Calculated properties

Formula	Space group	System	Theory	Remark	Result
ordered AlP<sub>0.5</sub>As<sub>0.5</sub>	R-3m	+2.4% biaxial strain in (0001), no Poisson relaxation	r2SCAN	-	average nearest-neighbor distance ⟨d<sub>NN</sub>⟩ 2.595 Å; shortest As–neighbor distance in the first coordination shell 2.641 Å; maximum first-shell bond length around arsenic 2.680 Å
InGa2Sb3	C222	-	r2SCAN	doubtful: the gap is so narrow that the bands may be crossed or inverted	calculated direct band gap 0.108 eV